Calculated properties

| Compound | Space group | Case | Theory | Remark | Substitution energy E_sub [eV] |
|---|---|---|---|---|---|
| Pt3Bi2Se2 | I213 | Pd substituting for Pt, 1 in 12 | AM05 | doubtful: it includes the strain energy of another functional's geometry | -0.41 |
| rhombohedral NbOZr3 | R-3m | O-site N, site fraction 1/7 | GAM | doubtful: it includes the strain energy of another functional's geometry | 1.89 |
| trigonal ordered PtS0.75Te1.25 | P3m1 | Te-site Se (site 2 of 5), site fraction 1/20 | r2SCAN+rVV10 | - | -0.06 |
| monoclinic S2Si | P21/c | Si-site Pd, site fraction 1/12 | DFT-LDA | doubtful: it includes the strain energy of another functional's geometry | 2.99 |
| tetragonal Ga4Ir3PtSr2 | P-4m2 | Ga-site Li (site 1 of 3), site fraction 1/16 | MACE-MPA-0 (machine-learned potential) | - | 0.95 |
| chalcopyrite AgInS2 | I-42d | In-site Pb, site fraction 1/8 | GGA-PBEsol | - | 1.31 |
| B1 MgSe | - | Se-site Bi, site fraction 1/27 | PET-OMat-S (machine-learned potential) | - | 3.66 |
| orthorhombic ordered Sn0.125Ge0.25Si0.625 | Amm2 | Sn-site Pb, site fraction 1/4 | r²SCAN | - | 0.69 |